Computed values

orthorhombic ordered HfZr<sub>0.5</sub>Ti<sub>0.5</sub>N [Amm2, #38] by r2SCAN meta-GGA => mean density of states in a window of roughly ±0.2 eV centred on E<sub>F</sub> 0.411 states/eV per atom